When a Fe_Sc center in discandium carbide in No. 164 (1 in every 18 substituted) is calculated with TM, the average DOS within approximately ±0.4 eV of the Fermi level is 0.776 states/eV per atom, the near-EF spin polarization is -12.08 %, the net spin magnetic moment per cell is 2.291 μB and the highest spin magnetic moment among all atomic sites is 2.384 μB.

We ran SOGGA on the (100) surface of CaIrFeGe2 in I-4m2 (4.1 Å film) and found that its average DOS within approximately ±0.2 eV of the Fermi level is 0.650 states/eV per atom, its near-EF spin polarization is -39.31 % and its highest spin magnetic moment among all atomic sites is 2.425 μB.